Calculations on the product complex for the gas-phase ligand-exchange reaction WHCl4 + AlH3 → WH2Cl3 + AlH2Cl (multiplicity: doublet) with ωB97X-V yield a Al-Cl distance (bond that the reaction forms) of 2.10 Å and a Al-Cl Mayer bond order (bond that the reaction forms) of 1.18. With ωB97X-D3(BJ), we obtain for the gas-phase ligand exchange AlF3 + SiCl(CH3)3 → AlClF2 + SiF(CH3)3 a Al-Cl distance (new bond in the first product) of 2.06 Å, a Al-Cl Mayer bond order (new bond in the first product) of 1.27, a Hirshfeld charge on the Al in the first product of 0.75 e, a Si-F distance (new bond in the second product) of 1.62 Å, a Si-F Mayer bond order (new bond in the second product) of 1.07 and a Hirshfeld charge on the Si in the second product of 0.45 e. Calculations on the gas-phase ligand-exchange TS for Al(CH3)2Cl + SiH2I2 → Al(CH3)2I + SiH2ClI (on the singlet surface) with ωB97X-D3(BJ) yield a Al-Cl distance (breaking bond) of 2.32 Å, a Al-Cl Mayer bond order (breaking bond) of 0.59, a Si-I distance (breaking bond) of 2.74 Å, a Si-I Mayer bond order (breaking bond) of 0.66, a Al-I distance (forming bond) of 2.61 Å and a Al-I Mayer bond order (forming bond) of 0.66. Calculations on the gas-phase ligand-exchange TS for Mo(CH3)Cl4 + Al(CH3)3 → Mo(CH3)2Cl3 + Al(CH3)2Cl (spin doublet, elementary step 2 of 2) with ωB97X-D3(BJ) yield a Al-Cl distance (bond that the reaction forms) of 2.13 Å and a Al-Cl Mayer bond order (bond that the reaction forms) of 1.05. With ωB97X-D3(BJ), we obtain for the reactant complex of the gas-phase ligand exchange WHCl4 + AlH3 → WH2Cl3 + AlH2Cl (doublet) a Al-Cl distance (bond that the reaction forms) of 3.49 Å and a Al-Cl Mayer bond order (bond that the reaction forms) of 0.00. With ωB97X-D3(BJ), we obtain for the product complex of the gas-phase ligand exchange Ti(N(CH3)2)2Cl2 + Al(CH3)3 → Ti(N(CH3)2)2(CH3)Cl + Al(CH3)2Cl (spin multiplicity 1) a Al-Cl distance (bond that the reaction forms) of 2.26 Å and a Al-Cl Mayer bond order (bond that the reaction forms) of 0.65. Calculations on the post-reaction complex of the gas-phase protolysis Al(CH3)2Cl + HBr → Al(CH3)2Br + HCl (spin multiplicity 1) with ωB97X-D3(BJ) yield a Al-Cl distance (bond that the reaction breaks) of 2.63 Å, a Al-Cl Mayer bond order (bond that the reaction breaks) of 0.31, a H-Br distance (bond that the reaction breaks) of 2.68 Å, a H-Br Mayer bond order (bond that the reaction breaks) of 0.04, a Al-Br distance (bond that the reaction forms) of 2.31 Å and a Al-Br Mayer bond order (bond that the reaction forms) of 0.99. With ωB97X-D3(BJ), we obtain for the gas-phase ligand-exchange TS for Ru(CH3)2Cl2 + Al(CH3)3 → Ru(CH3)3Cl + Al(CH3)2Cl (2-step triplet route, step 2) a Al-Cl distance (bond that the reaction forms) of 2.19 Å and a Al-Cl Mayer bond order (bond that the reaction forms) of 0.80.